DFT results

TaN (tantalum nitride) in P-6m2, No. 187, vacancy-assisted palladium migration, occupying the N lattice site, associated with a missing N atom; PBEsol on r²SCAN geometries (remark: not checked against measurements; activation energies built on it missed their lab check); activation energy for migration within the (001) plane 3.59 eV; upper bound on the migration barrier for three-dimensional diffusion 4.64 eV; energy of the highest solute–vacancy exchange transition state above the lowest-energy solute–vacancy pair 1.07 eV
Ta2C (tantalum hemicarbide) in P-3m1, No. 164, palladium hopping between interstitial positions; optB86b-vdW on r²SCAN geometries (remark: not checked against measurements); activation energy for migration within the (001) plane 3.57 eV; upper bound on the migration barrier for three-dimensional diffusion 3.71 eV; highest saddle-point energy along the Pd diffusion path relative to bulk Pd 9.01 eV